saddle-point configuration for an inward N hop at the Ru(0001) surface, N areal density 1.7 nm⁻², path endpoints: lowest-energy subsurface sites ≤ 2.15 Å and 2.15–4.3 Å deep | rev-vdW-DF2 | wavenumber ν̃ of the lower of two localised N modes across the path in a static lattice 779 cm⁻¹ | ν<sub>⊥</sub>(N) (higher of two modes perpendicular to the path, fixed host) 781 cm⁻¹
additional N atom in a-WN, most stable position in a single cell, tungsten neighbors at 1.99, 1.99, 2.07 and 2.23 Å | r²SCAN (remark: a learned potential made the glass) | N vibrational frequency (frozen host, lowest of three modes) 394 cm⁻¹ | median of the three nitrogen vibration frequencies in the frozen-host approximation 594 cm⁻¹ | wavenumber of the highest of three localised nitrogen modes in a rigid host 715 cm⁻¹
additional N atom in a-Ti<sub>42</sub>Si<sub>8</sub>N<sub>50</sub>, in one cell, at the most stable site, with nearby atoms Si 1.84, Ti 2.00, Ti 2.03, Ti 2.12, Ti 2.20 Å away | r²SCAN (remark: a learned potential made the glass) | N vibrational frequency (frozen host, lowest of three modes) 457 cm⁻¹ | median of the three nitrogen vibration frequencies in the frozen-host approximation 507 cm⁻¹ | wavenumber of the highest of three localised nitrogen modes in a rigid host 661 cm⁻¹
saddle-point configuration for an inward N hop at the Ir(111) surface, θ_N = 10.3 nm⁻² (6 atoms/cell), least-bound adatom between its lowest on-surface minimum and its lowest subsurface minimum at depth ≤ 2.15 Å, rest of the adlayer still adsorbed | rev-vdW-DF2 | wavenumber ν̃ of the lower of two localised N modes across the path in a static lattice 682 cm⁻¹ | ν<sub>⊥</sub>(N) (higher of two modes perpendicular to the path, fixed host) 882 cm⁻¹
atomic nitrogen occupying a subsurface interstice of nickel/silicon-terminated NiSi(111), axes b < a < c, the most weakly bound atom of an adsorbed layer of 10.4 N atoms/nm² (8 per cell), with the others left on the surface, most stable site up to 2.15 Å deep | rev-vdW-DF2 (remark: a whole plane shifted sideways, so it may depend on the slab's size; metastable, as a structure with a displaced host atom lies lower) | N vibrational frequency (lowest of three modes, frozen lattice) 340 cm⁻¹ | frequency ν of the second stiffest of the three localized N modes with the host held fixed 556 cm⁻¹ | wavenumber ν̃ of the highest of three localised nitrogen vibrations in a static lattice 742 cm⁻¹
subsurface interstitial N under the Si-terminated hexagonal MoSi2(10-11) surface, areal nitrogen concentration 1.4 nm⁻², lowest-energy configuration with the atom in the first 2.15 Å below the surface | rev-vdW-DF2 | N vibrational frequency (lowest of three modes, frozen lattice) 379 cm⁻¹ | frequency ν of the second stiffest of the three localized N modes with the host held fixed 449 cm⁻¹ | wavenumber ν̃ of the highest of three localised nitrogen vibrations in a static lattice 608 cm⁻¹
transition-state structure for N diffusing into IrAl(110) (Al/Ir termination), N areal density 2.0 nm⁻², path endpoints: lowest-energy subsurface sites ≤ 2.15 Å and 2.15–4.3 Å deep | rev-vdW-DF2 | wavenumber ν̃ of the lower of two localised N modes across the path in a static lattice 419 cm⁻¹ | ν<sub>⊥</sub>(N) (higher of two modes perpendicular to the path, fixed host) 779 cm⁻¹
saddle-point configuration for an inward N hop at the Cu(111) surface, N areal density 2.0 nm⁻², path endpoints: lowest-energy sites on the surface and up to 2.15 Å below it | rev-vdW-DF2 | wavenumber ν̃ of the lower of two localised N modes across the path in a static lattice 604 cm⁻¹ | ν<sub>⊥</sub>(N) (higher of two modes perpendicular to the path, fixed host) 672 cm⁻¹